Computed values

Calculations on MnNi (R-3m) with PBEsol (remark: not the ground state; doubtful) yield a density of states N(E) averaged over approximately E_F ± 0.2 eV of 1.639 states/eV per atom and an avg. Fermi velocity v_F of 2.799 10⁵ m/s.

With LDA, we obtain for Mo3S4Se2 (P3m1) a density of states N(E) averaged over approximately E_F ± 0.2 eV of 0.372 states/eV per atom.

With PBE, we obtain for TiNbSi4 (Amm2) a density of states N(E) averaged over approximately E_F ± 0.2 eV of 0.412 states/eV per atom.

With PBE, we obtain for CsKFe4As4 (Cmmm) (-0.75% axial strain in the [100] direction) a density of states N(E) averaged over approximately E_F ± 0.2 eV of 0.802 states/eV per atom, a spin polarization near E_F of -65.12 %, a largest single-site spin moment (m_max) of 0.940 μ_B, an E_strained − E_unstrained of 0.317 meV atom⁻¹ and a σ_uniaxial (tensile > 0) of -0.579 GPa.

Calculations on Bi2RuFeO6 (R3) with SevenNet-l3i5 (machine-learned potential) yield a bulk modulus of 105 GPa.

Calculations on VMoSeTe3 (P3m1) (on the lattice of WMoSeTe3) with rev-vdW-DF2 yield an avg. NN distance r_NN of 2.654 Å and a ⟨d⟩ from the V site to its 6 NNs of 2.685 Å.

With PBE, we obtain for InAlS3 (R32) a crystal density of 3.927 g/cm^3, an avg. NN distance r_NN of 2.473 Å, a lattice parameter a of 6.386 Å, a c-axis length of 17.09 Å and an average distance from the S site to its first coordination shell of 2.493 Å.

With LDA, we obtain for CaSnTi2O6 (P4/mmm) (remark: doubtful: it includes the strain energy of another functional's geometry) a formation energy per atom of -3.03 eV atom⁻¹.